Simulation summary

Ti<sub>2</sub>NbSn (P4/mmm), neutral Ti<sub>Sn</sub>, 32-site supercell; HSE; DOS near E<sub>F</sub> (about ±0.4 eV) 0.722 states/eV per atom
Li<sub>2</sub>OsCl<sub>6</sub> (R-3); GGA-PBEsol; DOS near E<sub>F</sub> (about ±0.4 eV) 0.439 states/eV per atom; spin polarisation in the vicinity of the Fermi level -85.65 %; maximum local spin moment 1.445 μB
HfCoAl<sub>5</sub> (P4/mmm), neutral Co<sub>Al</sub> (12-fold site), 28-site supercell; TM; DOS near E<sub>F</sub> (about ±0.4 eV) 0.352 states/eV per atom
Ru<sub>2</sub>ZnO<sub>6</sub> (P4<sub>2</sub>/mnm), Ir<sub>Ru</sub>, 1 of 8 replaced; GGA-PBEsol (remark: doubtful: the average over energy may be far from the value at the Fermi level itself, and can even change the other way); DOS near E<sub>F</sub> (about ±0.4 eV) 0.570 states/eV per atom
corundum-type V<sub>2</sub>O<sub>3</sub>, Zr<sub>V</sub>, 1 of 16 replaced; r2SCAN+rVV10; DOS near E<sub>F</sub> (about ±0.4 eV) 0.443 states/eV per atom; spin polarisation in the vicinity of the Fermi level 99.14 %; M<sub>tot</sub> per cell 31 μB; maximum local spin moment 1.717 μB
Y<sub>2</sub>Pt<sub>2</sub>Pd<sub>4</sub>B (I4/mmm), Ti<sub>Y</sub>, doped with 25% titanium; GGA-PBEsol; DOS near E<sub>F</sub> (about ±0.4 eV) 0.604 states/eV per atom; spin polarisation in the vicinity of the Fermi level 20.32 %; M<sub>tot</sub> per cell 0.964 μB; maximum local spin moment 0.630 μB
Mg<sub>4</sub>Co (C2/c); r²SCAN; DOS near E<sub>F</sub> (about ±0.4 eV) 0.407 states/eV per atom; spin polarisation in the vicinity of the Fermi level -18.84 %; maximum local spin moment 1.553 μB
La<sub>2</sub>Pd<sub>4</sub>InGe<sub>3</sub> (P-4m2), neutral V<sub>Ge</sub> (4-fold site), 30-site supercell; GGA-PBEsol; DOS near E<sub>F</sub> (about ±0.4 eV) 0.666 states/eV per atom
Sc3Ge2 (R-3), Ti substituting for Sc (13-fold site), 1 in 18; HSE; DOS near E<sub>F</sub> (about ±0.4 eV) 0.482 states/eV per atom
hexagonal FeGe, Re<sub>Ge</sub> (site 2 of 2), 1 of 18 replaced; HISS; DOS near E<sub>F</sub> (about ±0.4 eV) 0.303 states/eV per atom; spin polarisation in the vicinity of the Fermi level 3.40 %; M<sub>tot</sub> per cell 46.4 μB; maximum local spin moment 2.774 μB
Rh<sub>5</sub>Ga<sub>2</sub>Ge (Pbam), neutral V<sub>Ga</sub>, 32-site supercell; r²SCAN; DOS near E<sub>F</sub> (about ±0.4 eV) 0.635 states/eV per atom
Hf<sub>5</sub>MoCu<sub>2</sub> (Fmmm); BEEF-vdW; DOS near E<sub>F</sub> (about ±0.4 eV) 0.988 states/eV per atom
Hf4ZnN2 (P21/m); SCAN+rVV10; DOS near E<sub>F</sub> (about ±0.4 eV) 0.304 states/eV per atom
Mg8AuAl2 (Immm); GGA-PBEsol; DOS near E<sub>F</sub> (about ±0.4 eV) 0.356 states/eV per atom
ordered BaIn<sub>0.5</sub>Ga<sub>1.5</sub>Ge<sub>2</sub> (P-4m2), neutral V<sub>Ge</sub> (site 3 of 3), 30-site supercell; HSE; DOS near E<sub>F</sub> (about ±0.4 eV) 0.318 states/eV per atom
Fe5Co4Ni (P4/m); TM; DOS near E<sub>F</sub> (about ±0.4 eV) 0.816 states/eV per atom; spin polarisation in the vicinity of the Fermi level -63.38 %; maximum local spin moment 2.766 μB